First-principles data

## Ti3AlIr4Co16 (#215)
DFT-PBEsol results
remark: doubtful
spectral reflectance at 589 nm: 60.48 %
real part of the complex refractive index at 589 nm: 3.532
extinction coefficient at 589 nm: 3.900
real part of the complex refractive index at 193 nm: 1.079
extinction coefficient at 193 nm: 2.122

## Hf4IrAuSi4 (P4/m)
DFT (r2SCAN) results
spectral reflectance at 589 nm: 49.19 %
real part of the complex refractive index at 589 nm: 3.538
extinction coefficient at 589 nm: 2.695
real part of the complex refractive index at 193 nm: 2.189
extinction coefficient at 193 nm: 2.359

## Sn2O3 (#148)
HSE06+BSE results
spectral reflectance at 589 nm: 17.44 %
real part of the complex refractive index at 589 nm: 2.434

## TaTiVSnS8 (#10)
rev-vdW-DF2 results
spectral reflectance at 589 nm: 37.64 %
real part of the complex refractive index at 589 nm: 2.779
extinction coefficient at 589 nm: 1.883
real part of the complex refractive index at 193 nm: 1.841
extinction coefficient at 193 nm: 1.975

## SrPd3Ga (#129)
DFT (r2SCAN) results
spectral reflectance at 589 nm: 59.79 %
real part of the complex refractive index at 589 nm: 1.971
real part of the complex refractive index at 193 nm: 0.963
extinction coefficient at 193 nm: 1.168

## Ba2AgB2S6 (#12)
DFT (r2SCAN) results
spectral reflectance at 589 nm: 10.50 %
real part of the complex refractive index at 589 nm: 1.934
extinction coefficient at 589 nm: 0.188
real part of the complex refractive index at 193 nm: 2.318
extinction coefficient at 193 nm: 1.289

## Cu3PS4 (#121), P-site Si, 1 in 4
DFT (r2SCAN) results
spectral reflectance at 589 nm: 27.76 %
real part of the complex refractive index at 589 nm: 3.030
extinction coefficient at 589 nm: 0.733
real part of the complex refractive index at 193 nm: 2.237
extinction coefficient at 193 nm: 1.420

## PbZrO3 (#167)
HSE06+BSE results
spectral reflectance at 589 nm: 21.34 %
real part of the complex refractive index at 589 nm: 2.717
experiment: PbZrO3 (Pbam): refractive index 2.16 (at 589 nm, least principal value)

## FeGe2 (#136), neutral C at an interstitial site, 24-atom cell
DFT-PBEsol results
remark: doubtful: the moment doesn't fit the electron count, so bands are partly filled on this k-mesh
spectral reflectance at 589 nm: 45.06 %
real part of the complex refractive index at 589 nm: 4.527
extinction coefficient at 589 nm: 1.553
real part of the complex refractive index at 193 nm: 1.181
extinction coefficient at 193 nm: 2.533

## Se8TeO3 (#5)
rev-vdW-DF2 results
spectral reflectance at 589 nm: 44.12 %
real part of the complex refractive index at 589 nm: 4.284
extinction coefficient at 589 nm: 1.657
real part of the complex refractive index at 193 nm: 1.541
extinction coefficient at 193 nm: 1.331

## AuAgF6 (#148), Au-site Cd, 1 in 4
DFT-PBEsol results
remark: doubtful
spectral reflectance at 589 nm: 36.87 %
real part of the complex refractive index at 589 nm: 1.126
extinction coefficient at 589 nm: 1.617
extinction coefficient at 193 nm: 0.544

## O1-NiO2, O-site B, 1 in 18
rev-vdW-DF2 results
spectral reflectance at 589 nm: 44.98 %
real part of the complex refractive index at 589 nm: 3.453
extinction coefficient at 589 nm: 2.297
real part of the complex refractive index at 193 nm: 1.080
extinction coefficient at 193 nm: 1.303

## Mg3CdTe4 (#221)
TM results
spectral reflectance at 589 nm: 33.82 %
real part of the complex refractive index at 589 nm: 3.762
extinction coefficient at 589 nm: 0.245
real part of the complex refractive index at 193 nm: 1.313
extinction coefficient at 193 nm: 2.534

## ZnPbSe2 (#123)
DFT (r2SCAN) results
remark: doubtful: two programs disagree under PBEsol
spectral reflectance at 589 nm: 55.30 %
extinction coefficient at 589 nm: 3.033

## Zr2CuAuIn2 (#115)
DFT-PBEsol results
spectral reflectance at 589 nm: 52.80 %
real part of the complex refractive index at 589 nm: 4.217
extinction coefficient at 589 nm: 2.919
extinction coefficient at 193 nm: 2.408

## Rb2CdZnF6 (#225), Cd-site In, 1 in 4
DFT (r2SCAN) results
spectral reflectance at 589 nm: 3.857 %
real part of the complex refractive index at 589 nm: 1.465
extinction coefficient at 589 nm: 0.137
real part of the complex refractive index at 193 nm: 1.719
extinction coefficient at 193 nm: 0.126

## Ir5Co (#10)
DFT (r2SCAN) results
spectral reflectance at 589 nm: 75.78 %
real part of the complex refractive index at 589 nm: 3.098
extinction coefficient at 589 nm: 5.864
real part of the complex refractive index at 193 nm: 0.859
extinction coefficient at 193 nm: 2.030

## HfZr3O8 (I-42m), neutral Li interstitial, 24-atom cell
DFT-PBEsol results
spectral reflectance at 589 nm: 14.24 %
real part of the complex refractive index at 589 nm: 2.207
extinction coefficient at 589 nm: 0.096
real part of the complex refractive index at 193 nm: 2.795
extinction coefficient at 193 nm: 1.001

## Mg7CdSi4 (P-43m)
DFT (r2SCAN) results
spectral reflectance at 589 nm: 46.67 %
real part of the complex refractive index at 589 nm: 5.287
extinction coefficient at 589 nm: 0.362
real part of the complex refractive index at 193 nm: 0.499
extinction coefficient at 193 nm: 2.203

## Th3As4 (I-43d), Sn substituting for As, 1 in 16
TASK results
spectral reflectance at 589 nm: 41.67 %
extinction coefficient at 589 nm: 1.655
real part of the complex refractive index at 193 nm: 2.043
extinction coefficient at 193 nm: 2.251

## stannite-type Cu2HgGeTe4
DFT (r2SCAN) results
spectral reflectance at 589 nm: 32.54 %
real part of the complex refractive index at 589 nm: 3.078
extinction coefficient at 589 nm: 1.273
real part of the complex refractive index at 193 nm: 1.593
extinction coefficient at 193 nm: 2.072

## TiNH (#129)
LAK results
spectral reflectance at 589 nm: 35.08 %
real part of the complex refractive index at 589 nm: 3.876
extinction coefficient at 589 nm: 0.327
real part of the complex refractive index at 193 nm: 2.073
extinction coefficient at 193 nm: 1.633

## Ba2TaNbO6 (#225)
r2SCAN+rVV10 results
spectral reflectance at 589 nm: 15.08 %
real part of the complex refractive index at 589 nm: 0.617
extinction coefficient at 589 nm: 0.540
real part of the complex refractive index at 193 nm: 2.442
extinction coefficient at 193 nm: 1.188

## FeAl6 (#63)
DFT (r2SCAN) results
spectral reflectance at 589 nm: 60.96 %
real part of the complex refractive index at 589 nm: 4.609
extinction coefficient at 589 nm: 3.970
real part of the complex refractive index at 193 nm: 0.598
extinction coefficient at 193 nm: 2.667

## Bi2TaNbO8 (#3)
HSE06+BSE results
spectral reflectance at 589 nm: 19.88 %
real part of the complex refractive index at 589 nm: 2.610

## GaIn3N3As (#6)
r2SCAN+rVV10 results
spectral reflectance at 589 nm: 25.05 %
real part of the complex refractive index at 589 nm: 2.948
extinction coefficient at 589 nm: 0.385
real part of the complex refractive index at 193 nm: 2.068
extinction coefficient at 193 nm: 1.722

## graphite (C) (#194)
rev-vdW-DF2 results
spectral reflectance at 589 nm: 28.10 %
real part of the complex refractive index at 589 nm: 2.598
extinction coefficient at 589 nm: 1.228
real part of the complex refractive index at 193 nm: 0.921
experiment: refractive index 2.52 (graphite, at 550 nm, ellipsometry)

## Cu2GeTeSe2 (#36)
DFT-PBEsol results
spectral reflectance at 589 nm: 37.89 %
real part of the complex refractive index at 589 nm: 3.391
extinction coefficient at 589 nm: 1.599
real part of the complex refractive index at 193 nm: 2.003
extinction coefficient at 193 nm: 2.130

## IrSn3Pb (Aem2)
DFT-PBEsol results
spectral reflectance at 589 nm: 61.41 %
real part of the complex refractive index at 589 nm: 3.370
extinction coefficient at 589 nm: 3.979
real part of the complex refractive index at 193 nm: 0.777
extinction coefficient at 193 nm: 2.353

## Ca6Sb5P (P31m)
DFT (r2SCAN) results
spectral reflectance at 589 nm: 25.31 %
real part of the complex refractive index at 589 nm: 2.799
extinction coefficient at 589 nm: 0.748
real part of the complex refractive index at 193 nm: 1.540
extinction coefficient at 193 nm: 1.895

## cubic antiperovskite Ca3SiO
DFT-PBEsol results
spectral reflectance at 589 nm: 40.24 %
real part of the complex refractive index at 589 nm: 3.747
extinction coefficient at 589 nm: 1.596
real part of the complex refractive index at 193 nm: 1.114
extinction coefficient at 193 nm: 1.562

## Au3Ag (#25), neutral antisite Au on the Ag sublattice, 32-atom cell
DFT (r2SCAN) results
spectral reflectance at 589 nm: 78.92 %
real part of the complex refractive index at 589 nm: 0.646
extinction coefficient at 589 nm: 3.090
real part of the complex refractive index at 193 nm: 1.379
extinction coefficient at 193 nm: 1.330